formula & symmetry & theory & result \\
\hline
tantalum nickel arsenide TaNi7As2 & #139 & DFT (r2SCAN) & magnetic moment 0.08 μB/atom \\
intermetallic Zr2Pd3Cu4 & #12 & DFT (r2SCAN) & unscreened plasma energy of free electrons 3.68 eV; least unscreened plasma energy over polarisations 3.26 eV; lowest plasmon 12.86 eV; sunlight absorbed by an opaque piece 46 %; daylight through a 10 nm film 22 %; width of hyperbolic range 0.00 eV \\
intermetallic Nb4VIr5 & #123 & DFT (r2SCAN) & states at the Fermi level per eV per atom of its element (Nb 4d) 0.90; states at the Fermi level per eV per atom of its element (V 3d) 0.86; states at the Fermi level per eV per atom of its element (Ir 5d) 0.37 \\
CsCaAsI6 & P312 & r2SCAN+rVV10 & field gradient Vzz (I) 45.2 ×10²¹ V/m²; field gradient's asymmetry (I) 0.35; quadrupole coupling size (I) 751 MHz; highest NQR line (I) 220 MHz \\